Calculated properties

Ag<sub>2</sub>Al<sub>2</sub>S<sub>3</sub>Te (space group #5), +0.8% axial strain in the [001] direction | GW (G0W0 from HSE06) | calculated band gap: 3.02 eV
Sb2TeSeS (space group C2/m, no. 12) | PET-OMat-S+D3(BJ) (machine-learned potential) (remark: without LO-TO splitting) | highest phonon wavenumber at q = 0 (without LO–TO splitting): 215 cm^-1